DFT results

| compound | space group | theory | largest atomic moment [μB] | magnetisation [T] | size of the spin polarisation at Fermi level [%] | lead of parallel spins over the best other order [meV per magnetic atom] |
|---|---|---|---|---|---|---|
| Mn<sub>2</sub>Co<sub>2</sub>Al<sub>3</sub> | I4/mmm | DFT-r2SCAN | 3.14 | 0.00 | 0.00 | -40.8 |